Compound	Symmetry	Case	Functional	Mean linear-response U [eV]	Metal–ligand Hubbard ⟨V⟩ (LR) [eV]	Fraction of d character at the top of the valence band in PBEsol+U+V [%]
copper metaborate CuB2O4	-	element: Cu	PBEsol+U+V	9.02	0.97	4
Mn7Co3O11	P21	element: Mn	PBEsol+U+V	6.64	0.92	28
ZnCo2O4	Fd-3m	element: Co	PBEsol+U+V	8.44	1.08	0.00
V2TiCr2O10	P21/c	element: Cr	PBEsol+U+V	6.85	1.31	15